| Compound | Symmetry | Method | Remark | K0 [GPa] |
|---|---|---|---|---|
| BaGaBi | P3m1 | DFT-r2SCAN | - | 35 |
| HMgPRa | P3m1 | PET-MAD-S 1.6 (machine-learned potential) | - | 42 |
| BaSr2La | P4/mmm | DFT-PBEsol | - | 14 |
| ordered AgHgPSe3.5S0.5 | P1 | DFT-PBEsol | - | 35 |
| BaCdAg2Zn | F222 | DFT-PBEsol | doubtful: it relaxed to a cell whose proportions differ from the given one's by over 8% | 51 |
| CaGa4Ti2 | I4/mmm | DFT-PBEsol | - | 90 |
| AgCaGeSi2 | I4mm | DFT-PBEsol | - | 78 |
| Po3Se8Te | P2/m | rVV10 | - | 32 |